| formula | symmetry | case | theory | quadrupole splitting ΔEQ of Ir [mm/s] | EFG tensor eigenvalue Vzz for Ir [×10²¹ V/m²] | (Vxx − Vyy)/Vzz at the Ir site |
|---|---|---|---|---|---|---|
| RhIr2 | #164 | recoil-free γ-ray resonance absorption by iridium-193 | DFT-r2SCAN | 0.28 | 1.79 | 0.00 |